First-principles data

Crystal  Case  Method  Remark  Result
gas-phase reaction BiMe3 + NH3 → BiMe2(NH2) + CH4  -  PBE0-D3(BJ)  -  imaginary frequency of the transition state (absolute value) 830 cm-1; r‡(N···H), breaking 1.143 Å; r‡(Bi···C), breaking 2.830 Å; forming C-H bond length in the transition state 1.634 Å; forming Bi-N bond length in the transition state 2.311 Å
Mo(110) with one threefold-site O atom per two top-layer Mo atoms (2×1 periodicity)  C atom (bonded to H, 2 C and Zr; one of 5 alike) of intact adsorbed ZrCp(NMe2)3, coverage = 0.89/nm2  r²SCAN ΔSCF on r²SCAN+rVV10 geometries  not checked against measurements; at best metastable, as a reacted form is lower; a charge-transfer final state, so the main line may lie higher  core-level C 1s binding-energy shift (relative to C bonded to H, 2 C and Zr in gaseous ZrCp(NMe2)3, after adding the adsorbate-free surface's work function) 0.12 eV; final-state (screening) part of the C 1s shift (relative to C bonded to H, 2 C and Zr in gaseous ZrCp(NMe2)3, after adding the adsorbate-free surface's work function) -1.52 eV
thermal ALD of CoSi on Co/Si-terminated CoSi(100) from Co(CH2CHCH2)(CO)3, then SiH4, then H2  doses: 10 Pa for 2 s then 100 Pa for 10 s then 100 Pa for 10 s, with 5 s purges  a mean-field microkinetic model on r²SCAN+rVV10//rev-vdW-DF2 (worse than guessing on published processes)  this model missed its lab check; growth from the precursor alone may be false; the model has no sink for the precursor's carbon, so any that stays limits growth; the slab's lower magnetic state isn't used; no growth of CoSi, with solid SiO2 favoured; that may be false, as this functional puts deposition too far uphill  net per-cycle Co growth at 100 °C 0.10 atoms/nm²; net per-cycle Si growth at 100 °C 0.21 atoms/nm²
(101̄0) surface of wurtzite ZnO with 8.9 HF per nm² adsorbed on the bare surface  1.34 nm² surface cell  r²SCAN+rVV10  a rebuilt layer, which a real surface needn't reach  average Bader charge, before surface modification, on surface O atoms that receive 1 added H -1.27 e; mean Bader charge of surface O bonded to 1 added H, after modification -1.25 e; mean d(O–Zn) of intact back bonds, pre-modification, surface O receiving 1 added H 1.993 Å; dbb(O–Zn), mean over intact back bonds, after modification, surface O bonded to 1 added H 1.940 Å
the gas-phase dissociative ionization e⁻ + SiF(NMe2)2 → SiF(NMe2) + NMe2⁺ + 2 e⁻  -  B2GP-PLYP-D3(BJ)//ωB97X-D3(BJ)  not checked against measurements; a ground state's spin is unsure; the ion is taken intact, though it has a lower isomer  thermodynamic threshold (T = 0 K) 10.72 eV
gas-phase dissociative ionization e⁻ + SiMe(OH) → SiMe⁺ + OH + 2 e⁻  -  CCSD(T)//ωB97X-D3(BJ)  not checked against measurements  thermodynamic threshold (T = 0 K) 12.26 eV
V_O defect in the interface region of SiO₂ on Si(110)  z = 0.6 Å into a-SiO₂ (z = 0 at interface 2), bonding neighbors: 2 Si  HISS  one site in one model; not converged with the cell's size; the same calculation in HSE06 missed its lab check  defect effective U parameter centered on charge state +1 -2.49 eV
the reaction HCOOH* → HCOO* + H* on Rh(111) precovered with 4.0 C per nm²  1.01 nm² cell  harmonic transition-state theory on rev-vdW-DF2  this method missed its lab check on clean surfaces' barriers; any barrier to entering the layer is left out  log10 of the unblocked reaction probability per gas-surface encounter at 300 °C (no blocking by the layer) -1.6
O-adatom-covered TiSi(210) (Si-terminated, axes b < c < a)  surface cell area 0.97 nm²  rev-vdW-DF2  -  work function for an areal density of 8.2 adsorbates per nm² 5.17 eV; Δq_Bader per adsorbate (mean, negative for electron gain) at 8.2 nm⁻² -1.42 e
gas-phase ion-pair formation e⁻ + MoOCl(OtBu) → MoCl(OtBu)⁺ + O⁻ + e⁻  -  PBE0-D3(BJ)//ωB97X-D3(BJ)  not checked against measurements  thermodynamic threshold (T = 0 K) 12.26 eV
gaseous SiH(NCO)  name: hydrido(isocyanato)silicon  ωB97M-V//ωB97X-D3(BJ)  -  Si 3p component of the MO hosting the attached electron after geometry relaxation of the anion 91 %; r_rms of the extra electron's orbital in the relaxed anion 2.1 Å
excess In atom dissolved in OSG (SiCOH) with 1 methyl : 3 Si  charge state q = 0, lowest-energy site per supercell, averaged over supercells  DD-PBE0 on r²SCAN geometries  not checked against measurements; the glass is a bond-switching model  solution energy referenced to the isolated In atom -0.02 eV